DFT results

AlTa3W2 (P4/mmm, no. 123)
functional: r2SCAN meta-GGA
shear modulus: 94 GPa
Young's modulus: 246 GPa

Ta3C2H (R3m, no. 160)
functional: r2SCAN meta-GGA
shear modulus: 121 GPa
Young's modulus: 317 GPa

Al4As2S3 (C2)
functional: r2SCAN meta-GGA
shear modulus: 32 GPa
Young's modulus: 79 GPa

LiMgIn3As4 (P-4m2)
functional: r2SCAN+rVV10
shear modulus: 31 GPa
Young's modulus: 78 GPa

As2B6P (Fddd, no. 70)
functional: r2SCAN+rVV10
shear modulus: 59 GPa
Young's modulus: 138 GPa

Li4IrN2 (P63/mmc)
functional: r2SCAN meta-GGA
shear modulus: 36 GPa
Young's modulus: 90 GPa

Al3B3H3O12Y (Cc, no. 9)
functional: r2SCAN+rVV10
shear modulus: 82 GPa
Young's modulus: 213 GPa

Al3CuSe (R-3m, no. 166)
functional: DFT (PBEsol)
shear modulus: 21 GPa
Young's modulus: 53 GPa